Computed values

crystal  system  theory  remark  core-level Hf 4f7/2 binding energy (from the vacuum level of the adsorbate-free surface, calibrated to one measured line) [eV]
hydroxylated monoclinic HfO2(-111), with 2.3 terminal OH and 2.3 bridging OH per nm²  surface Hf atom (bonded to 6 O, and to O of the adsorbate; 1.5 Å below the adsorbate-free surface's top heavy atom) beside intact adsorbed AlMe2(OiPr), coverage 0.76 per nm²  r²SCAN ΔSCF on r²SCAN+rVV10 geometries  its lab check passed, but had no case like this; its calibration, in a metal, may not carry over; less sure for a transition metal in a compound  21.47